DFT results

compound, symmetry, theory, mean on-site interatomic force constant (IFC) for Zn [N/m], mean on-site interatomic force constant (IFC) for Sn [N/m], mean on-site interatomic force constant (IFC) for As [N/m], mean on-site interatomic force constant (IFC) for P [N/m]
ZnSnAsP, "Cc, monoclinic", DFT (r2SCAN), 103, 177, 158, 167